At the r2SCAN with independent particles and HSE06's gap, at 589 nm level, LiSi3BO8 (P1) (gap: HSE06, wavelength: 589, thickness: 500) shows a sub-direct-gap refractive index n(589 nm) of 1.55 and a refractive-index anisotropy Δn at 589 nm (when below the direct energy gap) of 0.008. According to r2SCAN+rVV10 with independent particles and G0W0's gap, at 589 nm, Cs3Sb2Br9 (P-3m1) (gap: G0W0, wavelength: 589, thickness: 500) has a sub-direct-gap refractive index n(589 nm) of 2.19 and a refractive-index anisotropy Δn at 589 nm (when below the direct energy gap) of 0.008. At the r2SCAN with independent particles and HSE06's gap, at 589 nm level, Cs5GeO3(NH)(NH2) (C2/m) (gap: HSE06, wavelength: 589, thickness: 500) shows a sub-direct-gap refractive index n(589 nm) of 1.79 and a refractive-index anisotropy Δn at 589 nm (when below the direct energy gap) of 0.050. At the r2SCAN with independent particles and HSE06's gap, at 589 nm level, BeB2O4 (Pc) (gap: HSE06, wavelength: 589, thickness: 500) shows a sub-direct-gap refractive index n(589 nm) of 1.68 and a refractive-index anisotropy Δn at 589 nm (when below the direct energy gap) of 0.005. According to r2SCAN+rVV10 with independent particles and HSE06's gap, at 589 nm, InVO4-III (gap: HSE06, wavelength: 589, thickness: 500) has a sub-direct-gap refractive index n(589 nm) of 2.06 and a refractive-index anisotropy Δn at 589 nm (when below the direct energy gap) of 0.093. According to r2SCAN with independent particles and HSE06's gap, at 589 nm, Na8CeZr3O12 (C2) (gap: HSE06, wavelength: 589, thickness: 500) has a sub-direct-gap refractive index n(589 nm) of 1.83 and a refractive-index anisotropy Δn at 589 nm (when below the direct energy gap) of 0.090. At the r2SCAN with independent particles and G0W0's gap, at 589 nm level, InGaS3 (indium gallium sulfide) (Cmc21) (gap: G0W0, wavelength: 589, thickness: 500) shows a sub-direct-gap refractive index n(589 nm) of 2.54 and a refractive-index anisotropy Δn at 589 nm (when below the direct energy gap) of 0.102. At the r2SCAN with independent particles and G0W0's gap, at 589 nm level, CdGaAlS4 (cadmium gallium aluminum sulfide) (I-4) (gap: G0W0, wavelength: 589, thickness: 500) shows a sub-direct-gap refractive index n(589 nm) of 2.24 and a refractive-index anisotropy Δn at 589 nm (when below the direct energy gap) of 0.010. According to r2SCAN with independent particles and HSE06's gap, at 589 nm, LiBe4In4Al5Si6N20 (Pc) (gap: HSE06, wavelength: 589, thickness: 500) has a sub-direct-gap refractive index n(589 nm) of 2.14 and a refractive-index anisotropy Δn at 589 nm (when below the direct energy gap) of 0.044.